rev-vdW-DF2 predicts that adsorbed CHCHCHCHCCH on N/Ti-terminated TiN(100) (remark: this method missed its lab check) has a formation energy (against CH4(g) and H2(g)) of 8.65 eV.
HSE06 (relaxed in HSE06) gives Cl on O's site in amorphous In-Zn oxide (In:Zn = 1:3) (at an O site originally bonded to Zn at 1.92 Å, Zn at 2.15 Å, In at 2.17 Å, In at 2.43 Å, Fermi level at the conduction band minimum, against ½Cl2 and ½O2) (remark: a learned potential made the glass; not checked against measurements; one site in one model) a formation energy (charge +1) of 1.58 eV.
rev-vdW-DF2 predicts that adsorbed CH<sub>3</sub>C(C)CH<sub>2</sub> on Ru(10-15) (remark: this method missed its lab check) has a formation energy (against CH4(g) and H2(g)) of 2.12 eV.
HSE06 predicts that a substitutional nitrogen impurity (N_O) in amorphous In-Ga-Zn-O of composition In:Ga:Zn = 3:1:1 (O site, originally CN = 3 with r(O–In) = 2.09, 2.12, 2.15 Å, E<sub>C</sub> − E<sub>F</sub> = 0, w.r.t. ½N<sub>2</sub> and ½O<sub>2</sub>) (remark: a learned potential made the glass; not checked against measurements, and a related check on crystals missed; one site in one model) has a formation energy (charge +1) of 5.29 eV and a formation energy (charge -1) of 4.50 eV.
r²SCAN+rVV10//rev-vdW-DF2 gives CHNH adsorbed on the (110) facet of Mo<sub>5</sub>Si<sub>3</sub> with Si as the terminating layer (remark: the same calculation in rev-vdW-DF2 missed its lab check) a formation energy (against CH4(g), NH3(g) and H2(g)) of 1.06 eV.
DD-PBE0 gives interstitial F in amorphous InGaZnO4 (cooled at 3 K/ps) (at a site where it rests at charge -1 as a fluoride ion, with F bonded to Zn at 2.09 Å, Ga at 2.13 Å, In at 2.32 Å, Fermi level at the conduction band minimum, against ½F2) (remark: a learned potential made the glass; not checked against measurements; one site in one model) a formation energy (charge -1) of -3.42 eV.
optB88-vdW//rev-vdW-DF2 gives SiClI adsorbed on Co/Si-terminated CoSi(100) (remark: the same calculation in rev-vdW-DF2 missed its lab check) a formation energy (against HCl(g), SiH4(g), HI(g) and H2(g)) of -3.04 eV.
r2SCAN predicts that oxygen vacancy near the a-SiO<sub>2</sub>/a-InGaZnO<sub>4</sub> interface (model 2) (3.2 Å from interface 1 in a-InGaZnO<sub>4</sub>, coordinated by 2 Ga and 1 Zn, E<sub>F</sub> at the a-InGaZnO<sub>4</sub> VBM, chemical potential referenced to O<sub>2</sub> molecules) (remark: one site in one model; a nearby site is lower; a lower state of another sort isn't counted; not converged with the cell's size; a lower structure may be missing; not checked against measurements) has a formation energy (charge +2) of 1.51 eV.
RPBE//rev-vdW-DF2 predicts that adsorbed MoO<sub>2</sub>(CH<sub>3</sub>)Cl on Mo(111) (remark: the same calculation in rev-vdW-DF2 missed its lab check; some starts fell apart, so it may be short-lived) has a formation energy (against Mo(s), CH4(g), HCl(g), H2O(g) and H2(g)) of -3.13 eV.
RPBE//rev-vdW-DF2 gives atomic H adsorbed on Al/Sc-terminated Al3Sc(111) precovered with 6.9 H per nm² (cell cross-section 2.03 nm^2) (remark: the same calculation in rev-vdW-DF2 missed its lab check on clean surfaces; the search may have missed a lower arrangement of the layer) a formation energy (against H2(g)) of -0.05 eV.
HISS gives Cl interstitial in amorphous Ga-Zn-O (Ga:Zn = 2:1) (at a site where it rests at charge -1 as a chloride ion, with Cl bonded to Zn at 2.48 Å, Zn at 2.56 Å, Ga at 2.70 Å, Zn at 2.77 Å, Fermi level at the conduction band minimum, against ½Cl2) (remark: a learned potential made the glass; not checked against measurements; one site in one model) a formation energy (charge -1) of -2.40 eV.
optB88-vdW//rev-vdW-DF2 predicts that Co(tmeda) adsorbed on Co(0001) (tmeda: tetramethylethylenediamine) (remark: the same calculation in rev-vdW-DF2 missed its lab check) has a formation energy (against Co(s), CH4(g), NH3(g) and H2(g)) of 4.30 eV.